Simulation summary

With hybrid DFT (HSE06), we obtain for PbBa (No. 63) (crystal structure from r2SCAN, cell edges c, a, b in order of increasing length) an a-axis ρ₀λ figure of merit in the constant-mean-free-path approximation of 55.6 ×10⁻¹⁶ Ω m², a ρλ along the b axis at constant λ of 180 ×10⁻¹⁶ Ω m², a c-axis ρ₀λ figure of merit in the constant-mean-free-path approximation of 40.4 ×10⁻¹⁶ Ω m² and a ratio λ/⟨σ⟩ of mean free path to direction-averaged conductivity (constant λ) of 62.1 ×10⁻¹⁶ Ω m².

Calculations on delta-SnAu (r2SCAN-optimized geometry) with LAK yield an a-axis ρ₀λ figure of merit in the constant-mean-free-path approximation of 10.8 ×10⁻¹⁶ Ω m², a c-axis ρ₀λ figure of merit in the constant-mean-free-path approximation of 12.1 ×10⁻¹⁶ Ω m² and a ratio λ/⟨σ⟩ of mean free path to direction-averaged conductivity (constant λ) of 11.2 ×10⁻¹⁶ Ω m².

Calculations on Pd2SrP2 (No. 139) (r2SCAN-optimized geometry) with hybrid DFT (HSE06) yield an a-axis ρ₀λ figure of merit in the constant-mean-free-path approximation of 16.6 ×10⁻¹⁶ Ω m², a c-axis ρ₀λ figure of merit in the constant-mean-free-path approximation of 10.3 ×10⁻¹⁶ Ω m² and a ratio λ/⟨σ⟩ of mean free path to direction-averaged conductivity (constant λ) of 13.8 ×10⁻¹⁶ Ω m².

Calculations on MgAg2Cd (Fm-3m) with hybrid DFT (HSE06) (remark: not checked against measurements) yield a resistivity–mean free path product, constant-λ approximation of 9.33 ×10⁻¹⁶ Ω m².

Calculations on Au2Lu5Te2 (No. 64) (r2SCAN-relaxed structure, b < c < a) with DFT (r2SCAN) (remark: without dispersion, so weakly bound layers or chains may lie too far apart) yield an a-axis ρ₀λ figure of merit in the constant-mean-free-path approximation of 82.5 ×10⁻¹⁶ Ω m², a ρλ along the b axis at constant λ of 32.0 ×10⁻¹⁶ Ω m², a c-axis ρ₀λ figure of merit in the constant-mean-free-path approximation of 24.8 ×10⁻¹⁶ Ω m² and a ratio λ/⟨σ⟩ of mean free path to direction-averaged conductivity (constant λ) of 35.8 ×10⁻¹⁶ Ω m².

Calculations on Ga13Nb5 (No. 65) (crystal structure from r2SCAN, cell edges c, a, b in order of increasing length) with DFT-PBEsol yield an a-axis ρ₀λ figure of merit in the constant-mean-free-path approximation of 27.8 ×10⁻¹⁶ Ω m², a ρλ along the b axis at constant λ of 42.1 ×10⁻¹⁶ Ω m², a c-axis ρ₀λ figure of merit in the constant-mean-free-path approximation of 20.9 ×10⁻¹⁶ Ω m² and a ratio λ/⟨σ⟩ of mean free path to direction-averaged conductivity (constant λ) of 27.9 ×10⁻¹⁶ Ω m².

With hybrid DFT (HSE06), we obtain for L12 ScPd3 (Pm-3m) (remark: not checked against measurements) a resistivity–mean free path product, constant-λ approximation of 15.0 ×10⁻¹⁶ Ω m².

Calculations on CuAu-type BiNa (r2SCAN-optimized geometry) with r2SCAN + spin-orbit coupling (remark: without dispersion, so weakly bound layers or chains may lie too far apart; the lattice has imaginary phonons at 295 K in one or more functionals) yield an a-axis ρ₀λ figure of merit in the constant-mean-free-path approximation of 12.9 ×10⁻¹⁶ Ω m², a c-axis ρ₀λ figure of merit in the constant-mean-free-path approximation of 49.6 ×10⁻¹⁶ Ω m² and a ratio λ/⟨σ⟩ of mean free path to direction-averaged conductivity (constant λ) of 17.2 ×10⁻¹⁶ Ω m².

Calculations on Ni2YGe2 (No. 139) with DFT-PBEsol (remark: not checked against measurements) yield an a-axis ρ₀λ figure of merit in the constant-mean-free-path approximation of 12.3 ×10⁻¹⁶ Ω m², a c-axis ρ₀λ figure of merit in the constant-mean-free-path approximation of 8.88 ×10⁻¹⁶ Ω m² and a ρλ averaged over directions at constant λ of 10.9 ×10⁻¹⁶ Ω m².

With DFT (r2SCAN), we obtain for Cu5As2 (Ibam) (r2SCAN structure, axes c < a < b) an a-axis ρ₀λ figure of merit in the constant-mean-free-path approximation of 13.1 ×10⁻¹⁶ Ω m², a ρλ along the b axis at constant λ of 14.3 ×10⁻¹⁶ Ω m², a c-axis ρ₀λ figure of merit in the constant-mean-free-path approximation of 14.6 ×10⁻¹⁶ Ω m² and a ratio λ/⟨σ⟩ of mean free path to direction-averaged conductivity (constant λ) of 14.0 ×10⁻¹⁶ Ω m².

Calculations on cementite-type Pd3Si (crystal structure from r2SCAN, cell edges c, a, b in order of increasing length) with LAK yield an a-axis ρ₀λ figure of merit in the constant-mean-free-path approximation of 31.5 ×10⁻¹⁶ Ω m², a ρλ along the b axis at constant λ of 27.4 ×10⁻¹⁶ Ω m², a c-axis ρ₀λ figure of merit in the constant-mean-free-path approximation of 34.4 ×10⁻¹⁶ Ω m² and a ratio λ/⟨σ⟩ of mean free path to direction-averaged conductivity (constant λ) of 30.8 ×10⁻¹⁶ Ω m².

With DFT-PBEsol, we obtain for Al2Ti (Cmmm) (r2SCAN structure, axes a < c < b) an a-axis ρ₀λ figure of merit in the constant-mean-free-path approximation of 14.4 ×10⁻¹⁶ Ω m², a ρλ along the b axis at constant λ of 20.2 ×10⁻¹⁶ Ω m², a c-axis ρ₀λ figure of merit in the constant-mean-free-path approximation of 24.1 ×10⁻¹⁶ Ω m² and a ratio λ/⟨σ⟩ of mean free path to direction-averaged conductivity (constant λ) of 18.7 ×10⁻¹⁶ Ω m².